Compound & Space group & Functional & Result \\
\hline
Li4BeN2 & R-3m & r²SCAN & quadrupole coupling size (N) 0.485 MHz; highest NQR line (N) 0.364 MHz \\
HfTa2Se6 & C2/m & HSE & calculated band gap 0.00 eV \\